Calculated properties

| formula | case | theory | remark | bond length F-Zn (to the surface) [Å] | bond length F-In (to the surface) [Å] | height above the adsorbate-free surface's top heavy atom [Å] |
|---|---|---|---|---|---|---|
| clean surface of InGaZnO₄ in the amorphous phase | F atom (bonded to Zn and In of the surface) of reacted NF3 (split into NO (with O from the slab, on O), F (on In and Zn) and 2 × F (on Ga)), adsorption density 0.86 nm⁻² | r2SCAN+rVV10 | one small patch, and a learned potential made the glass; other products may be lower | 2.03 | 2.07 | 0.0 |